* solid Lu(C5Me5)2(allyl), molecular crystal, space group I-4, 4 formula units per primitive cell: rev-vdW-DF2 average lutetium–carbon bond length 2.583 Å, smallest intermolecular C–H separation 2.56 Å, min. intermol. C-C dist. 3.31 Å, min. intermol. H-H dist. 2.32 Å